Simulation summary

crystal; system; functional; remark; defect-induced initial-state Zn 2p core-level shift for one atom 3.5 Å from the defect center [eV]; defect-induced initial-state O 1s core-level shift for one atom 3.5 Å from the defect center [eV]; defect-induced initial-state Ga 2p core-level shift for one atom 3.5 Å from the defect center [eV]; defect-induced initial-state In 3d core-level shift for one atom 3.5 Å from the defect center [eV]
amorphous HfO2 on amorphous InGaZnO4; "O vacancy with added F (charge +1; 2.6 Å into the amorphous InGaZnO4 from the interface; nearest its centre are F at 0.0 Å, Ga at 1.9 Å and In at 2.3 Å) in a stack"; PBEsol on HSE06 geometries; "atoms' shifts narrowly missed their lab check; one small model of the interface; includes a wider rearrangement of the stack"; 0.09; -0.45; 0.16; 0.17